formula	case	theory	remark	quadrupole coupling C_Q of ¹⁷O [MHz]
InGaZnO4 (amorphous, low density, 5.53 g/cm³)	O atom (bonded to 2 In, 1 Ga and 1 Zn; 3.28 Å from the defect) at an O vacancy (charge 0; the missing O was bonded to 2 In and 2 Ga; nearest metals Ga at 1.7 Å, In at 1.8 Å, In at 2.4 Å, Ga at 2.5 Å and In at 3.3 Å)	HSE06 on r2SCAN geometries	such values missed their lab check; a learned potential made the glass	3.68